Simulation summary

| Compound | Space group | System | Functional | Remark | Result |
|---|---|---|---|---|---|
| AgCuF3 | Pnma | (100) surface, 5.5 Å film | DFT-PBEsol | - | mean distance to the nearest neighbour 1.970 Å; distance between the film's outermost nuclei 4.535 Å |
| PbFe₂SnO₆ | Pmn2₁ | (1 1 0) surface, 8.9 Å thick | DFT-PBEsol | not the ground state | mean distance to the nearest neighbour 1.921 Å; distance between the film's outermost nuclei 9.883 Å; shortest distance between two atoms 1.745 Å |
| Y₂Pt₂In | P4/mbm | (1 0 0) surface, 11.5 Å thick | DFT-r2SCAN | - | mean distance to the nearest neighbour 2.863 Å; distance between the film's outermost nuclei 10.14 Å; shortest distance between two atoms 2.802 Å |
| SmTlTe₂ | R3̄m | (112̄0) surface, 4.5 Å thick | DFT-PBEsol | - | mean distance to the nearest neighbour 3.050 Å; distance between the film's outermost nuclei 2.280 Å; shortest distance between two atoms 3.017 Å |
| AgAl | P4/nmm | (100) surface, 7.1 Å film | DFT-r2SCAN | - | mean distance to the nearest neighbour 2.757 Å; distance between the film's outermost nuclei 5.621 Å; shortest distance between two atoms 2.685 Å |
| PbCd₂SeTe₂ | Cm | (0 1 0) surface, 9.0 Å thick | DFT-HSE06 | - | mean distance to the nearest neighbour 2.753 Å; distance between the film's outermost nuclei 7.236 Å; shortest distance between two atoms 2.597 Å |
| KNa2VO4 | I-42m | (100) surface, 5.7 Å film | DFT-HSE06 | - | mean distance to the nearest neighbour 1.945 Å; distance between the film's outermost nuclei 4.454 Å; shortest distance between two atoms 1.676 Å |
| ZrSi2-type HfGe₂ | - | (1 1 0) surface, 14.7 Å thick | DFT-r2SCAN | - | mean distance to the nearest neighbour 2.634 Å; distance between the film's outermost nuclei 13.16 Å; shortest distance between two atoms 2.549 Å |
| MnIr₃ | Pm3̄m | (1 1 1) surface, 6.5 Å thick | DFT-r2SCAN | - | mean distance to the nearest neighbour 2.654 Å; distance between the film's outermost nuclei 4.577 Å; shortest distance between two atoms 2.641 Å |
| Mo₂RuNi | I4/mmm | (1 0 0) surface, 7.6 Å thick | DFT-r2SCAN | - | mean distance to the nearest neighbour 2.574 Å; distance between the film's outermost nuclei 5.543 Å; shortest distance between two atoms 2.556 Å |
| RhCo₈ | I4/mmm | (1 0 0) surface, 7.5 Å thick | DFT-PBEsol | - | mean distance to the nearest neighbour 2.376 Å; distance between the film's outermost nuclei 6.002 Å; shortest distance between two atoms 2.324 Å |
| RhPt₈Pd₂ | C2/m | (1 0 0) surface, 20.3 Å thick | DFT-r2SCAN | - | mean distance to the nearest neighbour 2.720 Å; distance between the film's outermost nuclei 19.64 Å; shortest distance between two atoms 2.672 Å |
| FeB-type ZrGe | - | (1 1 0) surface, 6.8 Å thick | DFT-r2SCAN | - | mean distance to the nearest neighbour 2.630 Å; distance between the film's outermost nuclei 5.812 Å; shortest distance between two atoms 2.544 Å |
| Y4Ge2N | I4/mmm | (001) surface, 22.6 Å film | DFT-r2SCAN | - | mean distance to the nearest neighbour 2.578 Å; distance between the film's outermost nuclei 20.29 Å; shortest distance between two atoms 2.287 Å |
| InBiSe2 | R-3m | (10-10) surface, 11.0 Å film | DFT-PBEsol | - | mean distance to the nearest neighbour 2.840 Å; distance between the film's outermost nuclei 9.621 Å; shortest distance between two atoms 2.701 Å |
| Sn₂Ge₂S₃Se₅ | Pm | 2D sheet, number of layers: 2 | HSE06+D3 | - | mean distance to the nearest neighbour 2.499 Å; height between the outermost atoms 9.349 Å; mean spacing of the layers 6.282 Å |
| Nb8W | I4/mmm | (110) surface, 20.8 Å film | DFT-r2SCAN | - | mean distance to the nearest neighbour 2.798 Å; distance between the film's outermost nuclei 18.45 Å; shortest distance between two atoms 2.738 Å |
| Ir₅Rh | Amm2 | (1 1 0) surface, 3.5 Å thick | DFT-PBEsol | - | mean distance to the nearest neighbour 2.521 Å; distance between the film's outermost nuclei 2.198 Å; shortest distance between two atoms 2.458 Å |
| TiAl₈ | I4/mmm | (1 1 0) surface, 12.2 Å thick | DFT-r2SCAN | - | mean distance to the nearest neighbour 2.753 Å; distance between the film's outermost nuclei 10.02 Å; shortest distance between two atoms 2.725 Å |
| W₄Mo₅ | I4/mmm | (1 1 0) surface, 20.0 Å thick | DFT-r2SCAN | - | mean distance to the nearest neighbour 2.702 Å; distance between the film's outermost nuclei 17.72 Å; shortest distance between two atoms 2.658 Å |
| AuCu | I4₁/amd | (0 0 1) surface, 12.0 Å thick | DFT-r2SCAN | - | mean distance to the nearest neighbour 2.673 Å; distance between the film's outermost nuclei 10.20 Å; shortest distance between two atoms 2.653 Å |
| In₂CuAu₃Sn₃ | P3m1 | (112̄0) surface, 6.9 Å thick | DFT-r2SCAN | - | mean distance to the nearest neighbour 2.734 Å; distance between the film's outermost nuclei 5.158 Å; shortest distance between two atoms 2.586 Å |
| half-Heusler CaAuBi | - | (1 1 0) surface, 4.8 Å thick | DFT-r2SCAN | - | mean distance to the nearest neighbour 2.839 Å; distance between the film's outermost nuclei 2.541 Å; shortest distance between two atoms 2.800 Å |
| Ca₅MnP₄ | Cm | (0 1 0) surface, 8.1 Å thick | DFT-r2SCAN | not the ground state | mean distance to the nearest neighbour 2.638 Å; distance between the film's outermost nuclei 6.410 Å; shortest distance between two atoms 2.295 Å |